Computed values

Ca3Pt2Ga9 (C2/m) by DFT-HSE06 => average DOS within approximately ±0.4 eV of the Fermi level 0.258 states/eV per atom
Co6ZrSi4 (P-6m2) by WC => average DOS within approximately ±0.4 eV of the Fermi level 0.648 states/eV per atom
Pt2Sn3 (P6_3/mmc), Sc_Sn defect (10-fold site), 16.7% Sc by DFT (LDA) => average DOS within approximately ±0.4 eV of the Fermi level 0.316 states/eV per atom
AuCu (P-3m1) by DFT-r2SCAN (remark: doubtful) => average DOS within approximately ±0.4 eV of the Fermi level 0.306 states/eV per atom
Pd2Ag7 (P-62m) by LAK => average DOS within approximately ±0.4 eV of the Fermi level 0.272 states/eV per atom
BaSrAl4 (F-43m), Sr_Ba⁰ defect, 24-atom cell by DFT (LDA) => average DOS within approximately ±0.4 eV of the Fermi level 0.524 states/eV per atom
TiCoCuAl (F-43m) by DFT-PBEsol => average DOS within approximately ±0.4 eV of the Fermi level 0.753 states/eV per atom
PdCuZnAl (P4mm), Ga substituting for Zn, 1 in 8 by DFT-PBEsol => average DOS within approximately ±0.4 eV of the Fermi level 0.277 states/eV per atom
Mg3PdCu (Cmcm), neutral Mg vacancy (site 3 of 3), 30-atom cell by DFT-HSE06 => average DOS within approximately ±0.4 eV of the Fermi level 0.298 states/eV per atom
Hf6HgBiPb (P-6) by DFT-r2SCAN => average DOS within approximately ±0.4 eV of the Fermi level 0.571 states/eV per atom
keithconnite (Pd20Te7), Se_Te defect (12-fold site), 1 in 14 by DFT-PBEsol => average DOS within approximately ±0.4 eV of the Fermi level 0.443 states/eV per atom
Ti8C4O3 (C2/m), Ge_C defect (site 3 of 3), 1 in 8 by r2SCAN+SOC => average DOS within approximately ±0.4 eV of the Fermi level 0.433 states/eV per atom
Rh5Pt (P-62m) by DFT-HSE06 => average DOS within approximately ±0.4 eV of the Fermi level 1.383 states/eV per atom
Mg2Y3Au3In (Cm) by DFT-HSE06 => average DOS within approximately ±0.4 eV of the Fermi level 0.545 states/eV per atom
MgCu5 (F-43m) by DFT-HSE06 => average DOS within approximately ±0.4 eV of the Fermi level 0.257 states/eV per atom
Ca2Pt7GaP3 (F222), Sb_P defect (4-fold site), 1 in 12 by DFT-PBEsol (remark: doubtful: it relaxed to a cell whose proportions differ from the given one's by over 8%) => average DOS within approximately ±0.4 eV of the Fermi level 0.352 states/eV per atom